Computed values

Crystal & Space group & System & Theory & Result & measured \\
\hline
orthorhombic Na₂PbI₄ & Cmmm, no. 65 & - & hybrid DFT (HSE06) & calculated band gap 3.57 eV & - \\
tetragonal SrIrGe₃ & I4mm, no. 107 & - & DFT (r2SCAN) & net magnetic moment 0.00 μB per atom & - \\
elpasolite K₂NaAlH₆ & - & gap: HSE06, wavelength: 589, thickness: 500 & an independent-particle absorption spectrum (r2SCAN, shifted to HSE06's gap) & calculated height of the onset of absorption above the band gap 1.71 eV; spread of the onset of absorption between polarisations 0.00 eV; absorption coefficient at 589 nm 0.00 per μm; limiting solar efficiency of a film 500 nm thick 0.0 %; refractive index at 589 nm 1.77; birefringence at 589 nm 0.000 & - \\
trigonal Sr₁₅Ni₃N₂ & P3̄m1, no. 164 & - & DFT (r2SCAN) & formation energy -0.18 eV per atom & - \\
tetragonal SrMnPF & P4/nmm, no. 129 & transition: Néel & r2SCAN fit to orders & Curie-Weiss temperature by the fit to orders -2723 K & - \\
monoclinic K₂NiMnCl₆ & P2₁/c, no. 14 & - & r2SCAN+U & volume 23.5 Å³ per atom & - \\
monoclinic LiBC₂ & C2/m, no. 12 & - & DFT (r2SCAN) & net magnetic moment 0.00 μB per atom & - \\
orthorhombic iodine (I) & Ccce, no. 68 & - & r2SCAN+D3 & net magnetic moment 0.00 μB per atom & - \\
orthorhombic antimony triiodide (SbI₃) & Pnma, no. 62 & - & r2SCAN+rVV10 & calculated band gap 1.26 eV & SbI3 (R-3): band gap 2.2 eV \\
orthorhombic TlAlSBr₂ & P2₁2₁2₁, no. 19 & - & r2SCAN+rVV10 & calculated band gap 3.52 eV & - \\
FeCo2Ir2 & P63/mmc & double counting: fixed, kelvin: 600 & PBEsol+DMFT at 600 K with a fixed double counting, paramagnetic & paramagnet's gap by DMFT 0.0 eV; mass enhancement by DMFT 2.2; electronic heat capacity coefficient γ by DMFT, per formula unit 47.1 mJ/(mol K²); paramagnet's largest lasting local moment along one axis by DMFT 1.3 μB; largest instantaneous local moment along one axis by DMFT 2.26 μB & - \\
cubic K₃Ag₃Sb₂ & I4̄3m, no. 217 & - & hybrid DFT (HSE06) & calculated band gap 0.76 eV & - \\
cubic Cs₂KYCl₆ & Fm3̄m, no. 225 & - & hybrid DFT (HSE06) & net magnetic moment 0.00 μB per atom & - \\
Y2Co15Cu2 & C2 & - & DFT (r2SCAN) & largest atomic moment 1.94 μB; magnetisation 1.21 T; size of the spin polarisation at Fermi level 59 %; lead of parallel spins over the best other order 92 meV per magnetic atom & - \\
monoclinic Fe₃(H₂PO₄)(PO₄)(OH)₅·H₂O & Cm, no. 8 & - & r2SCAN+U+rVV10 & lead of parallel spins over the best other order -98 meV per magnetic atom & - \\
Co3FeGaSe6 & P63 & - & DFT (r2SCAN) & volume 22.9 Å³ per atom & - \\
monoclinic La₂Zr₃SnSi₃ & P2₁, no. 4 & - & DFT (r2SCAN) & net magnetic moment 0.09 μB per atom & - \\
orthorhombic KAgCdS₂ & Cmme, no. 67 & - & HSEsol & formation energy -0.73 eV per atom & - \\
triclinic PtXeF₈ & P1̄, no. 2 & - & DFT (r2SCAN) & density 5.05 g/cm³; energy above competing phases 17 meV/atom; cohesive energy 2.32 eV/atom & - \\
CsAu5S4 & P2/m & - & HSEsol & net magnetic moment 0.00 μB per atom & - \\
monoclinic Yb₂ScTaO₆ & P2₁/c, no. 14 & - & DFT-PBE & volume 12.5 Å³ per atom & - \\
hexagonal thorium monotelluride (ThTe) & P6₃/mmc, no. 194 & - & DFT (r2SCAN) & formation energy -1.17 eV per atom & - \\
cubic LiBeN & P2₁3, no. 198 & - & DFT (r2SCAN) & shear modulus 92 GPa; Young's modulus 220 GPa & - \\
monoclinic Ni₂Mn₃O₈ & C2/m, no. 12 & - & r2SCAN+U & density 5.24 g/cm³; energy above competing phases 46 meV/atom & - \\
BaLaScO4 & Cmcm & - & DFT-PBE & volume 15.9 Å³ per atom & - \\
hexagonal NbCrB₄ & P6/mmm, no. 191 & no spin & DFT (r2SCAN) & volume 8.3 Å³ per atom & - \\
cubic HfCo₃B & Pm3̄m, no. 221 & no spin & DFT (r2SCAN) & shear modulus 116 GPa; Young's modulus 298 GPa & - \\
hexagonal zirconium carbosulfide (Zr₂CS) & P6̄m2, no. 187 & - & DFT (r2SCAN) & formation energy -1.52 eV per atom & - \\
rhombohedral Zr₂Cu₆P₅ & R3̄m, no. 166 & - & DFT (r2SCAN) & volume 15.0 Å³ per atom & - \\
Ra3SiO5 & P-43m & - & hybrid DFT (HSE06) & calculated least direct gap 3.66 eV & - \\
NbCoSi & Pnma & - & DFT (r2SCAN) & density 7.55 g/cm³; energy above competing phases -101 meV/atom; cohesive energy 5.97 eV/atom; states at Fermi level 0.25 per eV per atom & - \\
monoclinic Co₅F₁₄ & C2, no. 5 & - & DFT (r2SCAN) & density 3.56 g/cm³; energy above competing phases 30 meV/atom; cohesive energy 4.03 eV/atom & - \\